Calculated properties

ωB97M-V//ωB97X-D3(BJ) run on the gas-phase dissociation [(GaH3)2]⁺ (in loosely held pieces) → GaH3⁺ (as loosely held pieces) + GaH3 (remark: not checked against measurements) finished: D(0 K) = 2.27 eV
ωB97M-V//ωB97X-D3(BJ) run on the gas-phase dissociation BMe2⁻ → BMe + CH3⁻ (remark: not checked against measurements) finished: D(0 K) = 3.12 eV
ωB97M-V//ωB97X-D3(BJ) run on gas-phase Nb–H bond cleavage in NbH⁻ yielding Nb⁻ + H (remark: not checked against measurements; a ground state's spin is unsure; an atom's spin-orbit lowering may be too small) finished: D(0 K) = 2.68 eV
ωB97M-V//ωB97X-D3(BJ) run on the gas-phase dissociation S2F2⁻ → SSF⁻ + F, parent molecule: disulfur difluoride (remark: not checked against measurements) finished: D(0 K) = 2.45 eV
ωB97M-V//ωB97X-D3(BJ) run on the gas-phase dissociation TeCl(OEt)⁺ → TeCl + OEt⁺ (rearranged) (remark: not checked against measurements) finished: D(0 K) = 0.18 eV
ωB97M-V//ωB97X-D3(BJ) run on gas-phase dissociation [(InF3)2]⁺ (rearranged) → InF3⁺ + InF3 (remark: not checked against measurements) finished: D(0 K) = 3.01 eV
ωB97M-V//ωB97X-D3(BJ) run on gas-phase dissociation MoCl3(PMe3)⁻ → MoCl2(PMe3) + Cl⁻ (remark: not checked against measurements) finished: D(0 K) = 2.26 eV
ωB97M-V//ωB97X-D3(BJ) run on gas-phase dissociation Cu(acac)(CNMe)⁻ → Cu(acac)⁻ + CNMe, CNMe: methyl isocyanide, acac: acetylacetonato (remark: not checked against measurements; the ion is at best metastable; a dipole-bound anion wouldn't show in this basis) finished: D(0 K) = 1.34 eV
ωB97M-V//ωB97X-D3(BJ) run on gas-phase dissociation SeMe⁻ → Se⁻ + CH3 (remark: not checked against measurements) finished: D(0 K) = 2.37 eV
ωB97M-V//ωB97X-D3(BJ) run on fragmentation pathway [InCl2(NiPr2)]⁺ → InCl(NiPr2) + [Cl]⁺ (gas phase) (remark: not checked against measurements) finished: D(0 K) = 9.26 eV
ωB97M-V//ωB97X-D3(BJ) run on breakup of the free InS⁺ molecular ion into atomic indium and S⁺ (remark: not checked against measurements) finished: D(0 K) = 5.09 eV
ωB97M-V//ωB97X-D3(BJ) run on reaction CuHCl⁺(g, rearranged) → CuH(g) + Cl⁺(g) (remark: not checked against measurements; the double hybrid and the other functionals disagree) finished: D(0 K) = 8.20 eV
ωB97M-V//ωB97X-D3(BJ) run on gas-phase formation of Cl⁻ and GeCl(PH3) from the loosely held adduct GeCl2(PH3)⁻ (remark: not checked against measurements) finished: D(0 K) = 1.60 eV
ωB97M-V//ωB97X-D3(BJ) run on gas-phase NH2 elimination from SnCl3(NH2)⁻ yielding SnCl3⁻ (remark: not checked against measurements) finished: D(0 K) = 0.96 eV
ωB97M-V//ωB97X-D3(BJ) run on gas-phase dissociation 1,4-C6H4F2⁺ → C6H3F2 (SMILES Fc1[c]cc(F)cc1) + H⁺, parent molecule: 1,4-difluorobenzene (remark: not checked against measurements) finished: D(0 K) = 9.47 eV
ωB97M-V//ωB97X-D3(BJ) run on gas-phase dissociation GaMe3(PH3)⁺ → GaMe3⁺ + PH3 (remark: not checked against measurements) finished: D(0 K) = 0.84 eV
ωB97M-V//ωB97X-D3(BJ) run on gas-phase dissociation AlHMe⁺ → AlH⁺ + CH3 (remark: not checked against measurements) finished: D(0 K) = 3.59 eV
ωB97M-V//ωB97X-D3(BJ) run on the gas-phase dissociation InH2(OH)⁻ → InH(OH)⁻ + H (remark: not checked against measurements) finished: D(0 K) = 1.81 eV
ωB97M-V//ωB97X-D3(BJ) run on gas-phase unimolecular decomposition of the Ga(GeH3)Cl2 cation to the GaCl2 cation and neutral GeH3 (remark: not checked against measurements) finished: D(0 K) = 1.31 eV
ωB97M-V//ωB97X-D3(BJ) run on SiH3⁻ + Zr(SiH3)3 fragmentation channel of gas-phase Zr(SiH3)4⁻ (remark: not checked against measurements) finished: D(0 K) = 3.47 eV
ωB97M-V//ωB97X-D3(BJ) run on fragmentation pathway [CF3I]⁺ → CF2I + [F]⁺ (gas phase) (remark: not checked against measurements) finished: D(0 K) = 12.46 eV
ωB97M-V//ωB97X-D3(BJ) run on gas-phase dissociation Pt(CO)2(CNMe)⁺ → Pt(CO)(CNMe) + CO⁺, CNMe: methyl isocyanide (remark: not checked against measurements) finished: D(0 K) = 7.68 eV
ωB97M-V//ωB97X-D3(BJ) run on gas-phase dissociation SnCl2(NEtMe)⁺ → SnCl2⁺ + NEtMe (remark: not checked against measurements; the ion is at best metastable) finished: D(0 K) = 3.07 eV
ωB97M-V//ωB97X-D3(BJ) run on gas-phase dissociation CoCl2(OH)⁺ (rearranged) → CoCl2 + OH⁺ (remark: not checked against measurements; unsure, as CCSD(T) disagrees) finished: D(0 K) = 4.34 eV